Simulation summary

Mn9Si2Ge (P-3m1) by PBEsol → volume per atom 11.2 Å^3/atom
Al<sub>8</sub>Nb<sub>3</sub>Ti (Cm, no. 8) by r²SCAN → ρ<sub>calc</sub> 4.705 g/cm^3, mean nearest-neighbour distance 2.701 Å, lattice parameter a 7.850 Å, lattice constant b 7.894 Å, cell parameter along the c axis 6.482 Å, interaxial angle β in the conventional cell 107.6 °
Al<sub>5</sub>RuMo<sub>2</sub> (P4/mmm, no. 123), neutral vacant Ru site, vs. pure elements, 32 atoms/cell by HSE06 (remark: doubtful: it includes the strain energy of another functional's geometry) → E<sub>f</sub> 0.45 eV
Pt2ZnAu (C2/c) by PBEsol → polycrystalline longitudinal sound velocity 3.817 km s⁻¹, v<sub>t</sub> (polycrystal) 1.464 km s⁻¹, Debye temperature derived from elastic moduli 199.9 K
SnVS<sub>2</sub>Se<sub>2</sub> (P-3m1, no. 164), Cr on the vanadium site, 1/4 substitution by rVV10 → average DOS within approximately ±0.4 eV of the Fermi level 0.415 states/eV per atom, spin polarisation in the vicinity of the Fermi level 68.44 %, total spin moment per cell 5.186 Bohr magnetons, highest spin moment of any atom 2.687 Bohr magnetons
VKS<sub>2</sub>O<sub>8</sub> (R-3, no. 148), neutral S self-interstitial, vs. pure elements, 36 atoms/cell by HSE06 (remark: doubtful: it includes the strain energy of another functional's geometry) → E<sub>f</sub> 3.75 eV
Zn<sub>2</sub>Hg<sub>2</sub>SeTe<sub>3</sub> (P3m1, no. 156) by PET-OMAD-S (machine-learned potential) (remark: without LO-TO splitting) → highest-frequency Γ mode without LO–TO splitting 187 cm-1
BiSF (P6<sub>3</sub>mc, no. 186), neutral S self-interstitial, supercell size: 24 atoms by HSE06 (remark: doubtful: the cells may differ in a second way, such as a distortion that only some of them made, so their differences needn't come from the stated change) → computed width of the largest electronic gap close to E<sub>F</sub> 2.054 eV, computed energy gap between occupied and unoccupied states 2.054 eV
ZnHg<sub>2</sub>MgS<sub>4</sub> (R3m, no. 160), (11-20) surface plane, d<sub>slab</sub> = 8.0 Å by r²SCAN → VBM depth below vacuum 6.20 eV
IrRuZrSc (F-43m, no. 216), (110) surface plane, d<sub>slab</sub> = 4.5 Å by optB88-vdW (remark: doubtful) → electron work function 4.19 eV
HgP<sub>2</sub> (Pna2<sub>1</sub>, no. 33), (100) surface plane, d<sub>slab</sub> = 4.9 Å by GAM → CBM depth below vacuum 3.44 eV
In4Al3P7 (R3m) by SG4 → computed width of the largest electronic gap close to E<sub>F</sub> 0.896 eV, computed energy gap between occupied and unoccupied states 0.896 eV
Hg<sub>3</sub>BeS<sub>4</sub> (Amm2, no. 38) by PET-OMat-S (machine-learned potential) → isotropic shear modulus μ (Hill approximation) 18.59 GPa, E<sub>VRH</sub> 50.03 GPa, maximum zone-centre vibrational frequency of the computational cell 476.0 cm-1, Poisson's ratio from the Hill-averaged bulk and shear moduli 0.346, polycrystalline longitudinal sound velocity 3.464 km s⁻¹, v<sub>t</sub> (polycrystal) 1.682 km s⁻¹
Na2UO3 (C2/m), (010) surface, 5.1 Å film by HISS → VBM depth below vacuum 2.74 eV
Pt2Ag3 (R-3m), (10-11) surface, 4.8 Å film by r2SCAN+SOC → average DOS within approximately ±0.2 eV of the Fermi level 0.506 states/eV per atom
LaCaSe<sub>2</sub> (I4<sub>1</sub>/amd, no. 141), (001) surface plane, d<sub>slab</sub> = 8.9 Å by PBEsol → surface energy γ 0.51 J/m^2
CaB<sub>2</sub>S<sub>4</sub> (Cc, no. 9), neutral vacant B site (3-fold site), supercell size: 42 atoms by HSE06 → computed width of the largest electronic gap close to E<sub>F</sub> 1.401 eV, computed energy gap between occupied and unoccupied states 1.309 eV, total spin moment per cell 1 Bohr magnetons
ordered In<sub>0.5</sub>Al<sub>0.5</sub>Se (P-1, no. 2), (100) surface plane, d<sub>slab</sub> = 4.9 Å by PBEsol → surface energy γ 0.16 J/m^2
Ga<sub>2</sub>PBi (I-42d, no. 122), neutral vacant P site, vs. pure elements, 32 atoms/cell by PBEsol → E<sub>f</sub> 2.51 eV
LaRhPdSi2 (I-4m2), (100) surface, 6.2 Å film by HSE06 → average DOS within approximately ±0.2 eV of the Fermi level 0.499 states/eV per atom
PtAuAgZn (P4mm), (110) surface, 6.1 Å film by optB88-vdW → average DOS within approximately ±0.2 eV of the Fermi level 0.381 states/eV per atom
Cd<sub>3</sub>Mg<sub>2</sub>Se<sub>2</sub>Te<sub>3</sub> (Imm2, no. 44) by LDA → directionally averaged hole effective mass (harmonic mean) 0.266 m_e
Ti<sub>2</sub>Zr<sub>3</sub>Mg (P4/mmm, no. 123), (110) surface plane, d<sub>slab</sub> = 6.4 Å by r²SCAN → electron work function 3.67 eV
Au<sub>6</sub>BaGe (R-3m, no. 166), (11-20) surface plane, d<sub>slab</sub> = 10.2 Å by WC → average DOS within approximately ±0.2 eV of the Fermi level 0.267 states/eV per atom
URuGa (P-62m), (10-10) surface, 11.6 Å film by PBEsol → average DOS within approximately ±0.2 eV of the Fermi level 1.834 states/eV per atom, spin polarisation in the vicinity of the Fermi level 51.10 %, highest spin moment of any atom 1.363 Bohr magnetons
Zn<sub>2</sub>PtTa (P4mm, no. 99), (110) surface plane, d<sub>slab</sub> = 4.0 Å by HSE06 (remark: doubtful: it includes the strain energy of another functional's geometry) → surface energy γ 1.77 J/m^2
Al<sub>2</sub>MgBa<sub>2</sub>As<sub>4</sub> (C2/m, no. 12) by PBEsol → volume per atom 24.9 Å^3/atom
ordered PbSi<sub>0.5</sub>Ge<sub>3.5</sub> (Imm2, no. 44) by PET-OMAD-S (machine-learned potential) → isotropic shear modulus μ (Hill approximation) 27.48 GPa, E<sub>VRH</sub> 70.34 GPa, maximum zone-centre vibrational frequency of the computational cell 360.8 cm-1, PbSi<sub>4</sub>–PbGe<sub>4</sub> mixing energy (Imm2 endmembers as reference) -0.732 meV/atom, Poisson's ratio from the Hill-averaged bulk and shear moduli 0.280, polycrystalline longitudinal sound velocity 3.819 km s⁻¹
GaIn<sub>5</sub>P<sub>3</sub>Sb<sub>3</sub> (P3m1, no. 156), Se on the Sb site (site 1 of 3), 1/9 substitution by mBEEF (remark: doubtful: it includes the strain energy of another functional's geometry) → substitution energy E<sub>sub</sub> -0.50 eV
Zr<sub>4</sub>Hf<sub>2</sub>S<sub>3</sub> (P-1, no. 2) by HSE06 → computed bandgap energy 0.00 eV
PtTiHfS<sub>6</sub> (P3m1, no. 156) by HSE06+D3 → computed width of the largest electronic gap close to E<sub>F</sub> 1.055 eV, computed energy gap between occupied and unoccupied states 1.055 eV
Zn<sub>2</sub>Ni<sub>4</sub>La (I4/mmm, no. 139) by WC → average DOS within approximately ±0.2 eV of the Fermi level 0.725 states/eV per atom